Calculated properties

With r2SCAN+rVV10, we obtain for the reaction tBuCOOH → C5H9O2* + H* (by C-H scission; tBuCOOH = pivalic acid) on bare Cu(111) (0.88 nm² cell) a dTS(C–H) of the bond cleaved in the reaction of 1.75 Å and a lower bound for the imaginary normal-mode frequency of the first-order saddle point of 945 cm^-1.
Calculations on the reaction Si-O + H2O → Si-OH + H-O of one molecule with one Si-O bond in a-HfSiO4 (attack at the Si of one SiO4 unit, 1.62 Å bond taken as typical, leaving O shared by 2 Si with a bridging angle of 133°) with transition-state theory on r2SCAN+rVV10 (remark: not checked against measurements; a learned potential made the glass; no tunnelling or back reaction) yield a log10 of the pre-exponential factor in s⁻¹ at 25 °C, including the zero-point contribution of 13.1, a log10 of the pre-exponential factor in s⁻¹ at 400 °C, including the zero-point contribution of 12.2 and a log10 of the pre-exponential factor in s⁻¹ at 900 °C, including the zero-point contribution of 11.9.
Calculations on the gold interstitial (Au_i) in baddeleyite-type hafnia (charge +3, atom: O with 1 Au at 1.99 Å and 3 Hf at 2.17 to 2.28 Å, 2.0 Å from the defect) with r²SCAN yield a QTAIM atomic charge of O in the ground state of -1.12 e and a change in O Bader charge relative to the perfect crystal of 0.17 e.
With r2SCAN-D4/SMD//B3LYP-D4, we obtain for water attack facilitated by H3PO4(aq) on the SiN_x model cluster Si(OH)2F-NHSiH3 with rupture of the Si–N bond (3 additional explicit waters, etchant concentration 1 mol/L, associative mechanism, alternative to the lowest-energy path located) (remark: this method missed its lab check; ωB97M-V's Si-N barriers are far below those from measured etch rates) a largest free energy barrier at 25 °C measured from the reactants or any preceding minimum of 46.6 kJ mol⁻¹.
With r2SCAN + transition-state theory with a kT/h prefactor, we obtain for a regular In-O bond near the interface of amorphous Al2O3 on amorphous InGaZnO4 (2.0 Å into the amorphous InGaZnO4 from interface 1, total charge 0, reaction: In-O + NH3 → In-NH2 + H-O) (remark: one path at one site in one model; the bonds that change differ from those named; an end point may not be fully relaxed; more than one step, with one saddle converged; not checked against measurements) an order of magnitude, log10(k/s⁻¹), of the forward rate with zero-point vibrational energy correction at 125 °C of 2.0 and an order of magnitude, log10(k/s⁻¹), of the forward rate with zero-point vibrational energy correction at 400 °C of 6.7.
Calculations on the reaction O-H* + O-MoCl4* → (O)2MoCl3* + HCl (later ligand exchange; following O-H* + MoCl5 → O-MoCl4* + HCl; the grafted Mo is bonded to one O of the surface) on hydroxylated α-Al2O3(0001), with 15.3 bridging OH per nm² (1.37 nm² cell) with r2SCAN+rVV10 (remark: not checked against measurements; other bonds change too) yield an energy of reaction to the separated products of 0.56 eV, a reaction energy ΔE before by-product desorption, products adsorbed of -0.22 eV and a product desorption energy of 0.78 eV.
Calculations on the chlorine interstitial (Cl_i) in ScAl (Pm-3m) (at 1 bar Cl2, assuming no compound formation) with PBEsol on rescaled r2SCAN geometries (remark: not checked against measurements) yield a log10 of the chlorine solubility (atoms per host atom) at 100 °C of -14.7, a log10 of the chlorine solubility (atoms per host atom) at 400 °C of -10.2 and a log10 of the chlorine solubility (atoms per host atom) at 800 °C of -8.1.
With DD-r2SCAN, we obtain for the oxygen-oxygen pair (O_C–O_C) in diamond (carbon) (most stable configuration of each charge state) a trace of the relaxation volume tensor for q = +1, EF at the VBM of 4.2 Å³, a ΔV_rel (q = +1, EF = EC) of 5.1 Å³, a (dE_f/dε_∥)_min over orientations, (001) biaxial strain, tension positive, q = +1, EF = E_VBM of -289 meV/%, a biaxial strain coefficient of the defect formation energy ((001) plane, tensile positive), highest value over all orientations, charge state +1, Fermi energy at the valence-band edge of -84 meV/%, a rate of change of the formation energy with uniaxial-stress tensile strain along [110], q = +1, Fermi energy at the valence band edge, lowest value over orientations of -169 meV/% and an upper limit over orientations of the formation energy vs. tensile strain slope, uniaxial stress along [110], charge +1, Fermi energy at the valence band edge of 85 meV/%.